With r2SCAN on r2SCAN+rVV10 geometries, we obtain for an F atom (bonded to Si of the surface; 0.6 Å below the adsorbate-free surface's top heavy atom) of reacted F2 (split into 2 × F (on Si)) on dried amorphous SiO2, with strained, exposed Si and 1.4 free OH per nm² (coverage 0.69 per nm²) (remark: one small patch, and a learned potential made the glass; the surface is metastable, as it has a lower form; other products may be lower) a net Bader charge of the fluorine atom in the ground state of -0.83 e, a Bader charge of F with the core hole (hole charge included) of 0.01 e and an increase in the adsorbate's Bader electron population with the core hole (an overestimate of the charge transfer) of 0.16.